Ca2ScTaO6 (P4/mmm, tetragonal) / mBJ / calculated band gap: 3.24 eV